Task: estimate the r²SCAN+rVV10//rev-vdW-DF2 result for decomposition of adsorbed CH2CH to adsorbed CH2 and adsorbed CH on the Ru(10-11) surface (remark: not checked against measurements).
Answer: reaction energy (each species adsorbed separately) -1.08 eV

Task: estimate the rev-vdW-DF2//r²SCAN+rVV10 result for the reaction SiH2CH3* + H* → SiH2* + CH4(g) (elimination from an adsorbed fragment; the group's CH3 leaves with the other site's H) at two bonded surface atoms (Si-SiH2CH3 and Si-H) on silicon (110) passivated with hydrogen except at the sites involved (1.25 nm² cell) (remark: not checked against measurements).
Answer: reaction energy (to the separated products, at the best site found) 1.38 eV

Task: estimate the rev-vdW-DF2 result for the CH3NC_ad → CH3N_ad + C_ad step on the Al-terminated γ-TiAl(110) slab (remark: not checked against measurements).
Answer: reaction energy (each species adsorbed separately) -0.69 eV

Q: What does r²SCAN+rVV10//rev-vdW-DF2 give for Co(CH3N(CH2)CH2CH2N(CH3)CH3)Cl2* → CoCl2* + CH3N(CH2)CH2CH2N(CH3)CH3* over the Co/Si-terminated CoSi (100) surface (remark: this method puts whole depositions too far uphill; the slab's lower magnetic state isn't used)?
A: The reaction energy (each species adsorbed separately) is -0.35 eV.

Task: estimate the optB88-vdW//rev-vdW-DF2 result for bond scission in adsorbed SiHF3 yielding SiF3* + H* on the Si/Ti-terminated (131) plane of the C54 polymorph of TiSi2 (Miller indices for a < b < c) (remark: not checked against measurements).
Answer: reaction energy (each species adsorbed separately) -0.10 eV

Task: estimate the ωB97M-V//r²SCAN+rVV10 with a CCSD(T) cluster correction result for the reaction O-H* + O-Si(nPr)Cl2* → (O)2Si(nPr)Cl* + HCl (later ligand exchange; following O-H* + Si(nPr)Cl3 → O-Si(nPr)Cl2* + HCl; the grafted Si is bonded to one O of the surface) on amorphous SiO2 with a surface OH concentration of 4.1 per nm² (1.45 nm² cell) (remark: not checked against measurements; one patch of a glass that a learned potential made).
Answer: reaction energy (to the separated products) 0.48 eV, reaction energy (to the adsorbed products, before desorption) 0.22 eV and desorption energy of the gaseous product 0.26 eV

Task: estimate the RPBE//rev-vdW-DF2 result for the dissociation of adsorbed BO into adsorbed B and O on Al/Ir-terminated IrAl(110) (remark: not checked against measurements).
Answer: reaction energy (each species adsorbed separately) 1.12 eV

Task: estimate the optB88-vdW//rev-vdW-DF2 result for the decomposition of surface-bound CH3OH to surface-bound CH3O and hydrogen adatom on Rh(211) (remark: not checked against measurements).
Answer: reaction energy (each species adsorbed separately) -0.51 eV